MoSe4Ta (space group Pmma, no. 51), sheet, 3 layers thick by HSE06+D3(BJ) => computed electronic band gap 0.00 eV
Al4Ga4SSeTe10 (space group P1, no. 1) by PBEsol => atomic volume 29.6 Å^3/atom
Ir6MnTi5 (space group P2/m, no. 10), Hf at the Ti position (next to 8 Ir and 4 Ti), 1/10 substitution by PBEsol (remark: not the ground state) => DOS near EF (about ±0.4 eV) 0.766 states/eV per atom, spin polarization P close to the Fermi level -7.46 %, net spin magnetization integrated over the cell 6.614 μ_B, maximum atom-resolved spin moment 3.238 μ_B
AsCu3S4 (space group P-43m, no. 215), In at the Cu position, 1/12 substitution by OFR2 => DOS near EF (about ±0.4 eV) 0.368 states/eV per atom
LaRhNiSi2 (space group P4/nmm) by r2SCAN => atomic volume 16.7 Å^3/atom
Al3BaMg9 (space group P-1, no. 2), neutral Al vacancy (next to 2 Al and 8 Mg), periodic cell with 26 atoms by HSE06 => DOS near EF (about ±0.4 eV) 0.357 states/eV per atom
tetragonal strontium molybdate, Rh at the Mo position, 25% Rh doping by r2SCAN+rVV10 => net spin magnetization integrated over the cell 1 μ_B, maximum atom-resolved spin moment 0.382 μ_B
Ga3Mg4SnSr4 (space group Pm, no. 6) by LDA => atomic volume 26.2 Å^3/atom
Ga5NiPdSr (space group Imm2, no. 44) by LDA (remark: doubtful: it includes the strain energy of another functional's geometry) => formation energy -0.51 eV atom⁻¹
BiO6Ru2 (space group P-31m, no. 162) by HSE06 => computed electronic band gap 0.00 eV
Si3Ti2V (space group Amm2, no. 38), (010) slab, film 3.7 angstroms in thickness by TASK => work function Φ 4.19 eV
HfZrZn4 (space group F-43m), Ti substituting for Hf, 1 in 4 by HSE06 => DOS near EF (about ±0.4 eV) 0.349 states/eV per atom, spin polarization P close to the Fermi level -2.06 %, net spin magnetization integrated over the cell 9.767 μ_B, maximum atom-resolved spin moment 1.661 μ_B
CsNaMg2Bi2 (space group P4mm) by PET-MAD-S 1.6+D3(BJ) (machine-learned potential) => modulus of rigidity (Hill average) 11.19 GPa, Young's modulus (Voigt–Reuss–Hill average) 28.01 GPa, stiffness matrix element C11 49.41 GPa, stiffness matrix element C12 1.58 GPa, stiffness matrix element C13 11.00 GPa, stiffness matrix element C33 26.31 GPa
VSn2Se6 (space group C2/m) by PBEsol+DMFT => max. long-lived d moment (PM state) 1.290 μ_B, max. instantaneous d moment 2.074 μ_B, quasiparticle mass enhancement 2.074
zinc aluminate spinel by HSE06 (remark: doubtful: it includes the strain energy of another functional's geometry) => formation energy -2.80 eV atom⁻¹; vs measured: formation enthalpy = -2071 kJ/mol, or -3.0668 eV/atom (298 K)
NScTi (space group Pnma, no. 62) by MS-PBEl (remark: doubtful: it includes the strain energy of another functional's geometry) => formation energy -1.17 eV atom⁻¹
AgF6HfK (space group P312, no. 149) by r2SCAN-L => computed widest DOS gap near the Fermi level EF 3.538 eV, computed energy of the lowest unoccupied state relative to the highest occupied state 3.538 eV
Mo3NbS6Se2 (space group Pm, no. 6) by r2SCAN+D3(BJ) => a-axis length 5.619 angstrom, cell length b 3.246 angstrom, lattice parameter c 12.39 angstrom
Al2Cr (space group I41/amd, no. 141), (001) slab, film 11.5 angstroms in thickness by r2SCAN => average distance from each atom to its closest neighbor 2.703 angstrom, extent of the slab's atomic coordinates along the surface normal 10.11 angstrom, minimum distance between any two atoms 2.673 angstrom
S4Se4Sn3W (space group R3m, no. 160), Cl at the S position (next to 3 Sn), 1/8 substitution by r2SCAN+SOC (remark: doubtful: it includes the strain energy of another functional's geometry) => energy of substitution -1.31 eV
wolframite-type scandium niobate, (010) slab, film 5.7 angstroms in thickness by r2SCAN+D3(BJ)-ATM => valence band maximum below the vacuum level 8.11 eV
PtNi3GeSi3 (space group R3), Co substituting for Pt, 1 in 4 by r2SCAN => a-axis length 6.461 angstrom, lattice parameter c 8.048 angstrom, average nearest-neighbor distance at the 13-coordinate dopant site 2.581 angstrom, relative change in volume per atom -2.377 %
Fe4Ge2Lu (space group P42/mnm, no. 136) by PBEsol => net spin moment 0.52 μB/atom
Ca2MgPd2 (space group Immm, no. 71), (100) slab, film 6.5 angstroms in thickness by PBEsol => work function Φ 3.53 eV
Cu3Au-type CrPt3, (111) slab, film 8.9 angstroms in thickness by r2SCAN => spin polarization P close to the Fermi level 38.60 %, maximum atom-resolved spin moment 3.627 μ_B
Ga2SeTe (space group P63mc, no. 186), sheet, 2 layers thick by rev-vdW-DF2 (remark: doubtful) => electron affinity 4.85 eV
VW3 (space group Fm-3m, no. 225), (110) slab, film 4.4 angstroms in thickness by WC (remark: doubtful: it includes the strain energy of another functional's geometry) => specific surface energy 3.38 J m-2
Se8TaZr3, P at the Se position (site 4 of 4) in a sheet, 12.5% P doping by r2SCAN => DOS near EF (about ±0.4 eV) 0.148 states/eV per atom
Ba4BrGeITe (space group P2/m, no. 10) by SG4 => atomic volume 40.6 Å^3/atom
MnTiVW (space group F-43m, no. 216), (110) slab, film 8.5 angstroms in thickness by PBEsol => specific surface energy 2.87 J m-2
PPt3Y (space group I4mm, no. 107), (100) slab, film 5.9 angstroms in thickness by PBEsol => specific surface energy 1.76 J m-2
AlAs2Ga3P2 (space group P-1, no. 2) by PBEsol => average electron effective mass 0.22 mₑ